Computed values

- a single Ru adatom on two layers of pseudomorphic Cu on W(110): r²SCAN+rVV10 (remark: not checked against measurements; the search for paths was incomplete; a lower route may have been missed; a lower site may have been missed; the adatom is metastable, as it's lower once it enters or rearranges the surface; it may sink or react before it hops; a saddle lies slightly off the traced path; the adatom is partly embedded, or the surface buckles under it; functionals disagree on its spin; the added element's arrangement is assumed) surface exchange barrier 0.324 eV